DFT results

| Crystal | Space group | Case | Method | Remark | Result | experiment |
|---|---|---|---|---|---|---|
| TiNiCo₂Al₁₀ | I4/mmm, no. 139 | - | r2SCAN | doubtful: the cell and its end members may not have kept one structure | ΔE_mix vs. P4/mmm TiCoAl₅ and P4/mmm NiCoAl₅ 30.20 meV per atom | - |
| WRu₁₂ | Im3̄, no. 204 | (001) surface, 3.6 Å thick layer | HSE06 | - | calculated energy gap 0.0 eV | - |
| K₂AsHF₆ | P1, no. 1 | - | HSE06 | - | calculated largest energy gap near the Fermi level 6.574 eV; calculated gap between the highest occupied and lowest unoccupied levels 6.574 eV | - |
| Sc₃As₂Te | C2/m, no. 12 | - | PBEsol | - | Debye temperature from elastic wave velocities 376.7 K | - |
| Sr₂Cu₂ZnO₂Se₂ | I4/mmm, no. 139 | (100) surface, 6.0 Å thick layer | PBEsol | - | ionisation energy 3.5 eV | - |
| BaSrAgSb | F4̄3m, no. 216 | substitutional Pb impurity at the Sb site, 1 of 8 replaced | r2SCAN | - | unit-cell parameter a 8.141 Å; ⟨d⟩ from the doped site to its 8 NNs 3.556 Å; atomic volume change ΔΩ/Ω0 0.027 % | - |
| Fe₇Ni₂ | P3̄m1, no. 164 | (0001) surface, 7.3 Å thick layer | PBEsol+DMFT | - | largest lasting magnetic moment of any d shell in the paramagnetic regime 2.709 Bohr magnetons; largest instantaneous d-shell magnetic moment 2.863 Bohr magnetons | - |
| CrPd6In | Pmmm | Mg substituting for In, 1 in 4 | r2SCAN | - | DOS near EF (about ±0.4 eV) 0.863 states/eV per atom; total magnetization of the cell 0.000 Bohr magnetons; largest single-site spin moment (m_max) 3.385 Bohr magnetons | - |
| CuTa₂O₆ | P1̄, no. 2 | (100) surface, 10.9 Å thick layer | r2SCAN+rVV10 | not the ground state | calculated energy gap 1.2 eV | bulk CuTa2O6 (phase not stated): band gap = 2.4 eV (approximate) |
| CaNi₄Sb₂ | P4₂/mnm, no. 136 | (100) surface, 11.3 Å thick layer | HSE06 | - | work function Φ 4.0 eV | - |
| V₉Ir | C2/m, no. 12 | - | BEEF-vdW | doubtful: it includes the strain energy of another functional's geometry | ΔHf -0.2 eV atom⁻¹ | - |
| CsCaBr₃ | Cmcm, no. 63 | (100) surface, 6.4 Å thick layer | vdW-DF3-opt1 | - | electron affinity 2.0 eV | - |